Computed values

1. WMoS2Se2 (space group P3m1): rev-vdW-DF2 energy of formation -0.80 eV per atom
2. ZnScAlO4 (space group #160): PBEsol energy of formation -2.56 eV per atom
3. V2W3C2N3 (space group #6): SevenNet-l3i5 (machine-learned potential) energy of formation -0.52 eV per atom
4. Sr2RuTiO6 (space group #87): PBE energy of formation -2.48 eV per atom
5. PbAl2ZrO6 (space group #155): PBE (remark: doubtful: it includes the strain energy of another functional's geometry) energy of formation -2.54 eV per atom
6. magnesium sulphide (MgS) (space group #216): AM05 energy of formation -1.33 eV per atom [expt.: MgS (Fm-3m): formation enthalpy -82.2 kcal/mol (marked doubtful in source)]
7. WMo3STe7 (space group #6): r2SCAN+rVV10 energy of formation -0.28 eV per atom
8. Lu3Ni7B2 (space group #194): PBE energy of formation -0.56 eV per atom